DFT results

## hydroxylated α-Al₂O₃(0001) surface (15.3 bridging OH nm⁻²), reaction O-H* + (O)2AlMe* → (O)3Al* + CH4 (later ligand exchange; following O-H* + AlMe3 → O-AlMe2* + CH4 and then O-H* + O-AlMe2* → (O)2AlMe* + CH4; the grafted Al is bonded to two O and one OH of the surface), cell cross-section 1.37 nm² parallel to the surface
r²SCAN+rVV10 results
d(H–C) at the TS (bond formed): 1.46 Å
TS bond length of the O–H bond that is cleaved: 1.23 Å
TS bond length of the Al–C bond that is cleaved: 2.11 Å
lower bound on the size of the imaginary frequency along the reaction coordinate at the TS: 1279 1/cm